Computed values

- Ga-Zn-O in the amorphous phase (Ga:Zn at. ratio 1:2), O atom (neighbours Ga at 1.87 Å (which has 4 O), Zn at 1.90 Å (4 O), Zn at 2.03 Å (4 O); 3.64 Å from the defect) at an O vacancy (charge 0; the missing O was bonded to 1 Ga and 2 Zn; nearest metals Zn at 1.3 Å, Ga at 1.6 Å, Zn at 2.2 Å, Zn at 3.4 Å and Ga at 3.4 Å): r²SCAN with half a core hole (remark: such values missed their lab check; a learned potential made the glass) O K-edge absorption onset shift relative to the same atom without the defect -0.38 eV, O K-edge absorption centroid shift relative to the same atom without the defect 0.16 eV
- Ga-Zn-O in the amorphous phase (Ga:Zn at. ratio 5:1), O atom (neighbours Ga at 1.83 Å (which has 4 O), Ga at 1.90 Å (3 O), Zn at 1.99 Å (4 O); 3.01 Å from the defect) at an O vacancy (charge 0; the missing O was bonded to 2 Ga and 1 Zn; nearest metals Ga at 1.6 Å, Ga at 1.8 Å, Zn at 2.5 Å, Ga at 3.0 Å and Ga at 3.3 Å): r²SCAN with half a core hole (remark: such values missed their lab check; a learned potential made the glass) O K-edge absorption onset shift relative to the same atom without the defect -0.68 eV, O K-edge absorption centroid shift relative to the same atom without the defect -0.05 eV